FeGa2Se4 [P-42m, tetragonal] by r²SCAN -> bulk modulus 47 GPa
SeOF2 [Pca21] by r2SCAN+rVV10 -> bulk modulus 16 GPa
HgGa4As4Se [R3m] by r2SCAN+rVV10 -> bulk modulus 70 GPa
LiPbCl3 [Cmcm, orthorhombic] by r²SCAN -> bulk modulus 35 GPa
SrB2C2 [I4/mcm, tetragonal] by r²SCAN -> bulk modulus 135 GPa
Sr2CuSi [P21/m, monoclinic] by r²SCAN -> bulk modulus 29 GPa
LiFe8O12 [P1, triclinic] by r2SCAN+U -> bulk modulus 176 GPa
Th2Pt4P3 [I-4m2] by r²SCAN -> bulk modulus 172 GPa
Sb2Se5 [Fdd2, orthorhombic] by r2SCAN+rVV10 -> bulk modulus 18 GPa
ordered TiGe0.75Si0.25 [P21/m, monoclinic] by r²SCAN -> bulk modulus 141 GPa
anti-Ruddlesden-Popper Sr4P2O by r2SCAN+rVV10 -> bulk modulus 56 GPa
K2MnO3 [Cmcm, orthorhombic] by r2SCAN+U -> bulk modulus 63 GPa
YMnB [P4/nmm, tetragonal] by r²SCAN -> bulk modulus 78 GPa
Hf5AgSn3 [P63/mcm, hexagonal] by GGA-PBEsol -> bulk modulus 126 GPa
ThNi2H6 [P6/mmm, hexagonal] by r²SCAN -> bulk modulus 129 GPa
NaSrPO4 [P61, hexagonal] by r²SCAN -> bulk modulus 59 GPa